Ga at the As site near the GaAs(110) interface with HfO2 on top, distance into GaAs from interface 1 of 7.3 Å, interface 1 being the upper (110) face of GaAs against HfO2, neighbours 4 Ga by TASK (remark: one site in one model; the same calculation in HSE06 missed its lab check) → thermodynamic charge transition level ε(0/-1) referenced to the GaAs valence band maximum 0.25 eV, thermodynamic charge transition level ε(-1/-2) referenced to the GaAs valence band maximum 0.64 eV
V_As near the Al2O3/As-terminated GaAs(001) interface, d = 0.7 Å into GaAs, interface 1: upper As-term. GaAs(001)/Al2O3 by HSE06 (remark: one site in one model; one charge is only metastable; includes a wider rearrangement of the stack; the defect moves or rebonds away from this site; the carrier is trapped on other atoms nearby; this method missed its lab check) → thermodynamic charge transition level ε(-1/-2) referenced to the GaAs valence band maximum 1.57 eV